one-shot HSE06 on r2SCAN+rVV10 orbitals and geometries run on free-standing wz-GaN(10-10) (bulk space group P6_3mc, thickness of 6 cation layers), 2×1 slab, coverage of 1 NH3 per 33 Å² on each face (remark: this method missed its lab check; sensitive to the arrangement of H; the k-mesh can miss a band edge) finished: ionisation energy (from the bulk band edge, mean of both faces) = 5.94 eV
r2SCAN run on zincblende SiGe, Mn_Si, ordered-alloy cell, N↑ − N↓ equivalent to 4 μB with defect charge -1 and 5 μB with defect charge -2 (remark: this method missed its lab check) finished: transition level above valence band (-1/-2) = 0.63 eV, transition level below conduction band (-1/-2) = 0.14 eV
r2SCAN run on interstitial F at the (211) twin boundary in θ-CuAl2, 1.36 solute atoms per nm² (remark: not checked against measurements; may include another fault beside the boundary) finished: segregation energy from the same sort of site in bulk CuAl2 (negative if bound) (most stable site) = -0.47 eV
PBEsol with a finer k-mesh on r2SCAN+rVV10 geometries run on a shorted capacitor of tetragonal (P4mm) BaTiO3 (001) between Pt(001) electrodes, 13 cation planes thick, ending in BaO, fcc Pt strained to fit the film, abrupt single-domain model (remark: the same calculation in r2SCAN+rVV10 missed its lab check; includes any change in the interface's bonding) finished: change in the electron barrier on polarization switching (pointing away from the electrode minus toward it) = -0.41 eV
transition-state theory on rev-vdW-DF2//r2SCAN+rVV10 run on Cu2O(100) surface bearing 5.6 bridging OH groups per nm², representing the native oxide of copper, bis(cyclopentadienyl)dihydridomolybdenum adsorbed, slab cell with a surface area of 1.43 nm² (remark: not checked against measurements) finished: Arrhenius activation energy of molecular desorption (250 °C) = 0.76 eV, log10 of the rate constant of molecular desorption in s⁻¹ (150 °C) = 8.1, log10 of the rate constant of molecular desorption in s⁻¹ (250 °C) = 9.9, log10 of the rate constant of molecular desorption in s⁻¹ (350 °C) = 11.0, log10 of the rate constant of molecular desorption in s⁻¹ (450 °C) = 11.8
r2SCAN+rVV10 run on Ca-doped monoclinic Hf0.5Zr0.5O2 (P21/c) with Ca on 3.12% of cation sites and charge-compensating vacancies on 1.56% of O sites, εxx = εyy = 0% referred to the polar phase's (111) plane, this phase's own lowest-energy orientation, one SQS realization, Zr16Hf15CaO63 (remark: the monoclinic phase is strongly distorted) finished: effective coordination number of O = 3.2, mean bond length of O = 2.126 Å
r2SCAN+rVV10 run on Na single atom on defective free-standing 1H-WS2 monolayer with one missing W atom, at the site where it adsorbs finished: Bader charge of Na = 0.90 e, Hirshfeld moment of Na = 0.00 μB, net spin moment = 1 μB, shortest Na-S distance = 2.69 Å
r2SCAN+rVV10 run on polar orthorhombic (Pca2_1) ZrO2, Sc on 6.25% of cation sites, compensating O vacancies on 1.56% of O sites, uncompensated O vacancies on 1.56% of O sites, fully relaxed at zero stress, one Zr30Sc2O62 special quasirandom structure, uniform switching path that exchanges the polar and spacer layers (remark: not checked against measurements) finished: switching barrier = 34.4 meV per formula unit, energy of the reversed state relative to the start, with the dopants left in place = 9.2 meV per formula unit, spontaneous polarization (half the charge switched along c) = 53.1 μC/cm²
LAK on r2SCAN geometries run on amorphous gallium zinc oxide with an atomic Ga:Zn ratio of 1:2, O atom (bonded to 1 Ga and 3 Zn; 3.39 Å from the defect) at an O vacancy (charge +2; the missing O was bonded to 4 Zn; nearest metals Zn at 2.2 Å, Zn at 2.6 Å, Zn at 3.0 Å, Ga at 3.1 Å and Zn at 3.2 Å) (remark: such values missed their lab check; a learned potential made the glass) finished: quadrupole coupling C_Q of ¹⁷O = -1.63 MHz
TASK on r2SCAN geometries run on InSb (F-43m), twin lamella three spacings thick on (111), both faces together, repeated every 57 Å (remark: not checked against measurements; a shift away from the gap comes only from the repetition) finished: calculated band gap narrowing = -0.002 eV, valence band edge relative to the perfect crystal's = 0.008 eV, conduction band edge relative to the perfect crystal's = 0.010 eV
HSE06 run on regular Si-N bond near the interface of nitrided SiO2 on Si(001), 1.5 Å into the amorphous SiO2 from interface 1, total charge 0, reaction: Si-N + H2 → Si-H + H-N (remark: one path at one site in one model; may include a change elsewhere in the stack; not checked against measurements) finished: energy of the transition state relative to the neutral site alone and H2 in the gas = 2.41 eV, energy of the final state relative to the neutral site alone and H2 in the gas = 0.50 eV
LAK on r2SCAN geometries run on In-Ga-Zn oxide (amorphous, 2:1:3 metal atomic ratio), In atom (bonded to 5 O; 3.81 Å from the defect) at interstitial H (charge -1; as a hydroxyl; nearest metals Zn at 2.5 Å, Zn at 2.6 Å, In at 2.7 Å, In at 2.9 Å and Zn at 2.9 Å) (remark: such values missed their lab check, which had only other elements; a learned potential made the glass; it may ionize in a larger cell; metals trap two of the electrons, and in HSE06 such forms are almost never as stable as charge +1) finished: quadrupole coupling C_Q of ¹¹⁵In = 180 MHz
r2SCAN molecular dynamics run on graphite(0001), one impact of a neutral 42 eV Ar atom, incident along the normal, on a line that passes 0.70 Å from C at the top and 0.72 Å from C at the top, slab at 0 K (remark: one trajectory, not a mean) finished: greatest depth of the Ar (below the host's highest atom, negative above it) = -0.12 Å, closest approach of the projectile to any C atom = 1.50 Å, greatest recoil energy of any of the slab's C atoms = 7.22 eV
r2SCAN run on one oxygen atom introduced into the amorphous Ti37Al27C36 structure, average over simulation cells, zero-point energy not included (remark: not checked against measurements; the glass itself settled at a site, which makes this unsure; a site's energy may be too low, if the glass itself settled; a most stable site has a host atom moved to another place, and a lower one may have been missed; a learned potential made the glass) finished: solution energy at the most stable site (per atom, from triplet O2 gas) = -4.81 eV
r2SCAN+rVV10 run on hydroxylated monoclinic HfO2(-111), with 2.3 terminal OH and 2.3 bridging OH per nm², band of the bend of OH bonded to two Hf (mixed with the bend of CH bonded to two C; the higher in wavenumber of 2 such; one mode per cell) at the reacting site after the step OH* + aniline → NHPh* + H2O, 1.3 nm² cell (remark: such values missed their lab check in r2SCAN+rVV10; the product may have lower forms) finished: harmonic wavenumber = 892 cm-1
HSE06 run on β-Ga2O3 (C2/m, #12), diffusion of interstitial Fe, path: the lowest for long-range travel along one line, charge +3 (remark: not checked against measurements) finished: migration barrier = 0.66 eV
PBEsol run on (111) face of silicon with one hydrogen atom chemisorbed on each outermost atom, band of the antisymmetric deformation of CH3 bonded to Si (6 modes per cell) at the reacting site after the step Si-H* + SiMe3(NMe2) → Si-SiMe3* + HNMe2, A_cell = 1.2 nm² (remark: not checked against measurements; the product may have lower forms; rough, from few k-points) finished: infrared intensity (per cell, summed over both in-plane directions) = 47 km/mol
PBEsol run on t-Hf0.5Zr0.5O2:Gd (P42/nmc) with 12.5% Gd on the cation sublattice and 3.12% charge-compensating V_O on the O sublattice, zero pressure, one Hf14Zr14Gd4O62 SQS (remark: the same calculation in r2SCAN+rVV10 missed its lab check; the tetragonal cell is distorted, and is tetragonal only on average; nearer to cubic than to tetragonal) finished: mean static permittivity (at fixed strain) = 32.3, lowest principal static permittivity (at fixed strain) = 27.1, middle principal static permittivity (at fixed strain) = 33.3, highest principal static permittivity (at fixed strain) = 36.4
r2SCAN-D4//ωB97X-D3(BJ) run on gas-phase dissociative ionization e⁻ + SiF3(NHtBu) → SiF2(NHtBu)⁺ + F + 2 e⁻ (remark: not checked against measurements) finished: thermochemical threshold energy at 0 K = 13.97 eV
r2SCAN-D4//ωB97X-D3(BJ) run on gas-phase dissociative electron attachment e⁻ + Hf(OMe)4(NCMe) → Hf(OMe)3(NCMe)⁻ + OCH3, NCMe: acetonitrile (remark: not checked against measurements) finished: thermochemical threshold energy at 0 K = 3.42 eV
rev-vdW-DF2//r2SCAN+rVV10 run on Ge(001) surface with a 2×1 surface unit cell and H termination, reaction H* + H* → H2(g) (recombinative desorption) at the two atoms of one dimer (Ge-H and Sn-H), lateral cell area of 2.56 nm² (remark: not checked against measurements; the surface rearranged as it relaxed) finished: reaction energy (to the separated products) = 0.60 eV, reaction energy (to the adsorbed products, before desorption) = 0.55 eV, desorption energy of the gaseous product = 0.06 eV
transition-state theory on r2SCAN+rVV10 run on W (110), bare, tetraisopropoxohafnium adsorbed, 1.48 nm² supercell, gas pressure 10 Pa finished: log10 of the equilibrium fractional coverage by the intact molecule, ignoring reactions (250 °C) = 0.0
optB88-vdW//rev-vdW-DF2 run on dissociation of adsorbed BH3 into adsorbed BH2 and H on (CH3)3CN-precovered Mo(110) (1.7 (CH3)3CN per nm²), lateral cell area: 1.75 nm² (remark: not checked against measurements) finished: reaction energy (each species adsorbed separately) = -0.26 eV
ωB97M-V//ωB97X-D3(BJ) run on BH2⁺ + PH3 dissociation channel of isolated BH2(PH3)⁺ (remark: not checked against measurements) finished: dissociation energy at 0 K = 3.01 eV
optB86b-vdW on r2SCAN geometries run on TiN (Fm-3m, #225), vacancy-mediated migration of Zn, N-site species + V_N pair, chemical-potential range cut off by elemental precipitation or spontaneous vacancies, stability against other compounds not imposed (remark: the same calculation in r2SCAN missed its lab check; diffusion in real samples may be far faster) finished: activation energy of diffusion with equilibrium vacancies (Ti-rich) = 2.78 eV, activation energy of diffusion with equilibrium vacancies (N-rich) = 5.30 eV
transition-state theory on r2SCAN+rVV10 run on otherwise clean Si(001)-2×1, with one C atom in the nearest like top site that isn't bonded to the site, reaction BH2* → BH* + H* (decomposition of an adsorbed fragment; the group's H moves to a surface Si atom that is three or more bonds from its site, and its B atom bonds to a surface Si atom that is bonded to its site) at the two atoms of one dimer (Si-BH2 and Si-H), 2.36 nm² cell (remark: this method missed its lab check on barriers; the reference surface relaxed to a lower form; the surface rearranged as it relaxed) finished: log10 of the rate constant of crossing the barrier in s⁻¹ (400 °C) = 4.9, log10 of the rate constant of crossing the barrier in s⁻¹ (600 °C) = 6.8, log10 of the rate constant of crossing the barrier in s⁻¹ (800 °C) = 7.9, log10 of the rate constant of crossing the barrier in s⁻¹ (1000 °C) = 8.8
transition-state theory on HSE06-D3(BJ)//r2SCAN+rVV10 run on OH-terminated amorphous Al2O3 (7.2 OH nm⁻²), reaction O-[C3H9Si]* + MoOF4 → O-MoOF3* + [C3H9Si]F at a full inhibitor layer of (dimethylamino)trimethylsilane (bound by SiMe3(NMe2) + H* → SiC3H9* + C2H7N; 2.7 per nm²), 1.11 nm² supercell, gas pressure 10 Pa (remark: not checked against measurements; an unconfirmed saddle; one patch of a glass that a learned potential made; the slab has a lower form; with estimated vibrations) finished: log10 of the net rate per site in s⁻¹, ignoring competing reactions (250 °C) = -5.6, log10 of the net rate per site in s⁻¹, ignoring competing reactions (400 °C) = -4.6, log10 of the net rate per site in s⁻¹, ignoring competing reactions (550 °C) = -4.0
r2SCAN-D4//ωB97X-D3(BJ) run on the gas-phase dissociative electron attachment e⁻ + PtOF → PtF + O⁻ (remark: not checked against measurements; a ground state's spin is unsure) finished: thermochemical threshold energy at 0 K = 3.43 eV
DD-PBE0 run on an O vacancy in amorphous Ga-Zn oxide (Ga:Zn = 1:1), mean over sites, Fermi level at the conduction band minimum, against ½O2 (remark: a learned potential made the glass; not checked against measurements) finished: formation energy (charge +2) = 5.74 eV, formation energy (charge 0) = 3.89 eV
HSE06 (relaxed in HSE06) run on H interstitial in amorphous In-Ga-O (In:Ga = 1:5), simulation cell of 180 atoms, sample ID 6 (remark: a learned potential made the glass; not checked against measurements; the RPA puts such levels lower in energy) finished: transition level below conduction band (+1/-1, between each charge's most stable site, counting only the hydride at -1) = -0.66 eV, transition level below conduction band (+1/-1, between each charge's most stable site) = -0.38 eV
RPBE run on interstitial C at the asymmetric 52.2° grain boundary (3 -4 0)/(2 -11 10) (Σ75) in CsCl-type RuAl, site ranked 40 of 125 from the most stable by a learned potential, 0.75 solute atoms per nm² (remark: not checked against measurements; the solute changed the boundary's structure) finished: segregation energy from its most stable site in bulk RuAl (negative if bound) = -0.18 eV
HSE06 (relaxed in HSE06) run on single F-for-O substitution in an amorphous InGaZnO4 model obtained by cooling at 270 K ps⁻¹, on the oxygen site formerly bound to gallium at 1.87 Å, zinc at 2.03 and 2.05 Å and indium at 2.26 Å (remark: a learned potential made the glass; not checked against measurements; one site in one model; includes a lasting rearrangement of the glass) finished: reaction energy of filling the O vacancy (negative if favourable) (from ½F2, charge 0 when empty and +1 when filled, Fermi level at the conduction band minimum) = -4.41 eV, reaction energy of filling the O vacancy (negative if favourable) (from ½F2, charge +2 when empty and +1 when filled, Fermi level at the conduction band minimum) = -3.96 eV